First-principles data

optB88-vdW//rev-vdW-DF2 gives the dissociation of adsorbed Hf(NH2)F2 into adsorbed Hf(NH2)F and F on the Hf/N-terminated HfN(100) surface (remark: the same calculation in rev-vdW-DF2 missed its lab check) an energy barrier for the surface reaction from the adsorbed initial state of 0.86 eV.